Calculated properties

## octafluorocyclobutane adsorbed on amorphous HfO2 with 6.7 OH per nm², coverage 0.84 per nm², intact
HSE06-D3//r2SCAN+rVV10 results
remark: not checked against measurements; one small patch, and a learned potential made the glass
binding energy to the surface (negative if bound): -0.55 eV

## gaseous TaF5(NHMe2), name: (dimethylamine)pentafluorotantalum
binary-encounter-Bethe (BEB) theory on Hartree-Fock orbitals with an ωB97M-V threshold results
remark: not checked against measurements; Hartree-Fock's electronic state may differ from DFT's
total EI cross section (100 eV): 14.5 Å²
total EI cross section (200 eV): 13.1 Å²
total EI cross section (500 eV): 8.47 Å²
total EI cross section (1000 eV): 5.35 Å²

## CH3C(CH2)OH adsorbed on Ni(111)
optB88-vdW//rev-vdW-DF2 results
remark: the same calculation in rev-vdW-DF2 missed its lab check
ΔE$_{ads}$ (negative for stable adsorption): -1.05 eV
E$_{form}$ (ref. CH$_{4}$(g), H$_{2}$O(g), H$_{2}$(g)): 2.26 eV

## pristine (100) face of TiN, ordered monolayer of the carboxylic acid C13H10O2 (R-COOH → RCOO* + ½ H2, R = biphenyl-4-yl), molecules packed at 3.2 per nm², 2 to a cell
rev-vdW-DF2 results
remark: this kind of calculation missed its lab check; such tilts were far too large
mean polar angle of the tail axes w.r.t. the surface normal: 45 deg

## amorphous multicomponent oxide with In, Ga and Zn cations in a mole ratio of 2:1:2, O atom (bonded to 2 In and 1 Ga; 2.79 Å from the defect) at an O vacancy (charge 0; the missing O was bonded to 1 In and 3 Zn; nearest metals Zn at 1.5 Å, Zn at 1.6 Å, In at 2.0 Å, Zn at 3.1 Å and Ga at 3.6 Å)
r2SCAN results
remark: not checked against measurements; a learned potential made the glass; with the core hole its sign may differ
initial-state O 1s binding energy relative to the average for oxygen in the defect-free film: -0.05 eV
initial-state contribution to the O 1s binding energy shift, referenced to the same atom with no defect present: -0.17 eV

## N DB with three Ga back bonds near the SiO$_{2}$/GaN interfaces on the polar faces, 0.9 Å into the GaN from interface 2, the N face, (000-1), of GaN against SiO2, total charge 0, reaction: N• + H2 → N-H + H
r2SCAN results
remark: one path at one site in one model; a higher saddle may be missing; not checked against measurements
energy of the transition state with respect to the neutral dangling bond plus free H$_{2}$: 1.10 eV

## single Mg interstitial in amorphous SiO$_{2}$ containing one OH group for every six Si atoms, ensemble mean over amorphous models, lowest-energy site in each
r2SCAN+rVV10 on r2SCAN geometries results
remark: not checked against measurements; the glass is a bond-switching model
trap level E$_{t}$ − E$_{v}$ (2+/0): 3.29 eV

## a-Si$_{2}$N$_{2}$O with mixed termination (1.7 NH$_{2}$ + 3.4 OH + 3.4 NH per nm²), reaction N-H* + RuO4 → N-RuO3(OH)*, surface cell area 1.18 nm²
r2SCAN+rVV10 results
remark: one patch of a glass that a learned potential made; the slab has a lower form
d$_{TS}$(H–O) of the bond formed in the reaction: 1.13 Å
d$_{TS}$(Ru–N) of the bond formed in the reaction: 2.25 Å
N–H separation at the saddle point for the bond that breaks: 1.38 Å
lower limit on the imaginary-mode wavenumber at the TS: 974 cm⁻¹

## beta-trisilicon tetranitride, Zn$_{Si}$, total magnetic moment 1 μB for q = -1 and 0 μB for q = -2
r2SCAN + one-dimensional multiphonon theory with HSE06 coupling results
remark: from an extrapolated curve; near or past the s-wave limit, so it only shows fast capture; such values missed their lab check badly, and real capture can be far faster
direct multiphonon-emission cross section for valence-band hole capture at 300 K, q = -2: 4.2e-14 cm²

## Ni(Me-amd)2 adsorbed on Ni-terminated δ-Ni2Si(100) (axes b < a < c), Me-amd: N,N'-dimethylacetamidinate
rev-vdW-DF2 results
remark: this method missed its lab check
ΔE$_{ads}$ (negative for stable adsorption): -4.35 eV
formation energy ΔE$_{f}$ with respect to solid nickel and gaseous CH$_{4}$, NH$_{3}$ and H$_{2}$: 6.09 eV

## gas-phase reaction Al(CH3CH(CH2)CH3)2F → Al(CH3CH(CH2)CH3)(CH3)F + CH3CHCH2
transition-state theory on r2SCAN-D4//PBE0-D3(BJ) with Lindemann falloff results
remark: the same calculation in ωB97M-V missed its lab check on main-group rates
log10 of the rate constant in s⁻¹ at 300 °C in 100 Pa of N$_{2}$: 1.1

## single interstitial Cu atom in a-Ta$_{3}$N$_{5}$, ensemble mean over amorphous models, lowest-energy site in each
r2SCAN+rVV10 on r2SCAN geometries results
remark: not checked against measurements; a learned potential made the glass
trap level E$_{t}$ − E$_{v}$ (2+/+): 0.46 eV